We ran r2SCAN on HSE06 geometries on O-site F complexed with O-site N in alpha-alumina (charge -1, spin 1/2, about C1 symmetry, nucleus: F with 3 Al at 1.75 to 2.10 Å, part of the defect, 2.41 Å from the atom with the most spin) (remark: this charge is never the stable one) and found that its atomic spin population (Voronoi partitioning) is 0.142 electrons.
We ran HSE06 on Ga-site Pt in gallium phosphide (charge -2, spin 1/2, about Cs symmetry, nucleus: P with 1 Pt at 2.32 Å and 3 Ga at 2.33 to 2.34 Å, 2.32 Å from the atom with the most spin) and found that its atomic spin population (Voronoi partitioning) is 0.189 electrons, its Ns↑ − Ns↓ in the atom's PAW sphere is 0.021 electrons, its p-orbital spin population in the atom's PAW sphere is 0.086 electrons and its d-projected spin magnetization within the atom's PAW sphere is 0.002 electrons.
We ran r2SCAN on HSE06 geometries on Si-site Mg complexed with Si-site P in 4H-silicon carbide (4H polytype, charge +1, spin 1, on the quasi-cubic site of Si and the quasi-cubic site of Si, about C1 symmetry, nucleus: C with 3 Si at 1.83 to 1.84 Å and 1 Mg at 2.10 Å, 3.42 Å from the atom with the most spin) and found that its atomic spin population (Voronoi partitioning) is 0.193 electrons.
When substitutional Pt complexed with substitutional Te in silicon (charge +1, spin 1/2, about Cs symmetry, nucleus: Te with 3 Si at 2.57 Å and 1 Pt at 2.59 Å, part of the defect, 2.59 Å from the atom with the most spin) is calculated with PBEsol on HSE06 geometries, the atomic spin population (Voronoi partitioning) is 0.017 electrons.
We ran HSE06 on Hf-site Ca in monoclinic hafnium oxide (charge -1, spin 1/2, about C1 symmetry, nucleus: Hf with 7 O at 2.05 to 2.24 Å, 3.84 Å from the atom with the most spin) (remark: this charge is never the stable one) and found that its atomic spin population (Voronoi partitioning) is -0.001 electrons and its d-projected spin magnetization within the atom's PAW sphere is -0.001 electrons.
When Si-site Nb in beta-silicon nitride (charge -1, spin 1, about Cs symmetry, nucleus: Si with 4 N at 1.69 to 1.75 Å, 3.34 Å from the atom with the most spin, mean of 2 alike) is calculated with r2SCAN on HSE06 geometries, the atomic spin population (Voronoi partitioning) is 0.010 electrons.
We ran r2SCAN on HSE06 geometries on O-site Te in monoclinic zirconia (charge +1, spin 1/2, on the O site with 3 Zr at a mean 2.09 Å, about C1 symmetry, nucleus: Zr with 6 O at 2.04 to 2.31 Å and 1 Te at 2.71 Å, 2.71 Å from the atom with the most spin) (remark: this charge is never the stable one) and found that its atomic spin population (Voronoi partitioning) is 0.128 electrons.
We ran PBEsol on HSE06 geometries on Hf-site Y complexed with a missing O atom in ordered Hf0.5Zr0.5O2 in Pc (polar orthorhombic phase, Hf and Zr in alternate (001) planes, charge 0, spin 1/2, on the O site with 2 Hf and 1 Zr at a mean 2.11 Å, about C1 symmetry, nucleus: Y with 7 O at 2.21 to 3.02 Å, part of the defect, 3.8 Å from the atom with the most spin) and found that its atomic spin population (Voronoi partitioning) is 0.184 electrons.
When Ga-site Pd in monoclinic gallium oxide (charge -1, spin 1, on the Ga site with 6 O at a mean 2.00 Å, about Cs symmetry, nucleus: Ga with 4 O at 1.84 Å, 3.29 Å from the atom with the most spin) is calculated with HSE06, the atomic spin population (Voronoi partitioning) is 0.000 electrons and the d-projected spin magnetization within the atom's PAW sphere is 0.001 electrons.
We ran DD-PBE0 on HSE06 geometries on O-site N complexed with a missing O atom in hexagonal lanthanum oxide (charge 0, spin 1/2, on the O site with 6 La at a mean 2.73 Å and the O site with 4 La at a mean 2.39 Å, about Cs symmetry, nucleus: La with 6 O at 2.36 to 2.85 Å and 1 N at 2.41 Å, 5.49 Å from the atom with the most spin) and found that its atomic spin population (Voronoi partitioning) is 0.001 electrons.
We ran DD-PBE0 on HSE06 geometries on interstitial H in diamond-cubic Ge in Fd-3m (at the measured lattice, charge 0, spin 1/2, about D3d symmetry, nucleus: Ge with 4 Ge at 2.45 Å, 9.24 Å from the atom with the most spin, mean of 6 alike) (remark: this charge is never the stable one; probably depends on the cell's size) and found that its atomic spin population (Voronoi partitioning) is 0.003 electrons.
We ran PBEsol on HSE06 geometries on Si-site B complexed with O-site S in low quartz (silica) (charge +2, spin 1/2, about C1 symmetry, nucleus: Si with 3 O at 1.58 to 1.60 Å and 1 S at 2.36 Å, 2.36 Å from the atom with the most spin) and found that its atomic spin population (Voronoi partitioning) is 0.002 electrons.
When Si-site Au in zinc-blende Si0.5Ge0.5 (an ordered alloy, charge +1, spin 1, about C1 symmetry, nucleus: Ge with 3 Si at 2.38 to 2.42 Å and 1 Au at 2.50 Å, 2.5 Å from the atom with the most spin) is calculated with PBEsol on HSE06 geometries (remark: the ground state is unsure), the atomic spin population (Voronoi partitioning) is 0.136 electrons.
We ran r2SCAN on HSE06 geometries on Zn-site Pb in zinc oxide (charge +1, spin 1/2, about C3v symmetry, nucleus: Pb with 4 O at 2.17 to 2.19 Å, part of the defect and with the most spin) and found that its atomic spin population (Voronoi partitioning) is 0.201 electrons.
When Y-site Bi in bixbyite yttrium oxide (charge +1, spin 1/2, on the Y site with 6 O at a mean 2.28 Å, about S6 symmetry, nucleus: Y with 6 O at 2.22 to 2.37 Å, 3.55 Å from the atom with the most spin, mean of 6 alike) is calculated with PBEsol on HSE06 geometries (remark: this charge is never the stable one), the atomic spin population (Voronoi partitioning) is 0.003 electrons.
When Ti-site Ga complexed with the H interstitial in rutile titanium dioxide (charge -1, spin 1/2, about C1 symmetry, nucleus: Ti with 6 O at 1.86 to 2.05 Å, 2.88 Å from the atom with the most spin) is calculated with DD-PBE0 on HSE06 geometries, the atomic spin population (Voronoi partitioning) is 0.098 electrons.
We ran PBEsol on HSE06 geometries on Sn-site Nb complexed with Sn-site Zn in rutile tin dioxide (charge +1, spin 1, about C1 symmetry, nucleus: Sn with 6 O at 2.01 to 2.17 Å, 2.17 Å from the atom with the most spin, mean of 2 alike) (remark: not a gapped ground state in this method) and found that its atomic spin population (Voronoi partitioning) is -0.006 electrons.
We ran r2SCAN on HSE06 geometries on vanadium (V, which isn't a vacancy) on Hf's site in HfSiO4 in I41/amd (charge 0, spin 1/2, about D2d symmetry, nucleus: V with 8 O at 2.05 to 2.17 Å, part of the defect and with the most spin) and found that its atomic spin population (Voronoi partitioning) is 1.053 electrons.
We ran PBEsol on HSE06 geometries on a Ga-on-As antisite complexed with As-site Si in gallium arsenide (charge +1, spin 1, about Cs symmetry, nucleus: Ga with 3 As at 2.43 to 2.46 Å and 1 Ga at 2.58 Å, 2.58 Å from the atom with the most spin) (remark: the ground state is unsure; a mean over unlike nuclei or directions; not a gapped ground state in this method) and found that its atomic spin population (Voronoi partitioning) is 0.115 electrons.
We ran r2SCAN on HSE06 geometries on Al on Si's site next to a vacancy of O in ZrSiO4 in I41/amd (charge 0, spin 1/2, about Cs symmetry, nucleus: Si with 4 O at 1.63 to 1.65 Å, 5.51 Å from the atom with the most spin) and found that its atomic spin population (Voronoi partitioning) is 0.004 electrons.